First-principles data

GeO3Zn2 (P3m1) was studied in DFT-PBE, where its formation energy equals -1.15 eV/atom.

the lead mercury sulfide PbHgS2 (P-4m2) was studied in DFT-PBE, where its formation energy equals -0.23 eV/atom.

Within LAK, HfO8SiZr2 (Amm2) (remark: doubtful: it includes the strain energy of another functional's geometry) is found to have a formation energy of -3.36 eV/atom.

AuInSSe (R3m) was studied in DFT-PBE, where its formation energy equals -0.17 eV/atom.

MoSeTe (P-6m2) was studied in MACE-MPA-0+D3(BJ) (machine-learned potential), where its formation energy equals -0.46 eV/atom.

Within MACE-MPA-0 (machine-learned potential), BiH2INa2 (Pm) (remark: doubtful: it relaxed to a cell whose proportions differ from the given one's by over 8%) is found to have a formation energy of -0.41 eV/atom.

the Mg-Au-Ag-Zn compound Mg2AuAgZn2 (P-6m2) was studied in DFT-PBEsol (remark: doubtful: it includes the strain energy of another functional's geometry), where its formation energy equals -0.27 eV/atom.

Within BLYP, the nickel tin nitride NiSnN2 (P3m1) is found to have a formation energy of 0.53 eV/atom.

Within SevenNet-0 (machine-learned potential), Ba2GeO4 (Pnma) is found to have a formation energy of -2.52 eV/atom.

Within optB88-vdW, ordered Mg0.4Zn0.6O (Imm2) is found to have a formation energy of -2.22 eV/atom.

ordered Hf0.5Zr0.5SiSe4 (C222) was studied in DFT-PBE (remark: doubtful: it includes the strain energy of another functional's geometry), where its formation energy equals -0.57 eV/atom.

Within MACE-MPA-0 (machine-learned potential), the Lu-Co-Ga compound LuCoGa5 (P4/mmm) is found to have a formation energy of -0.46 eV/atom.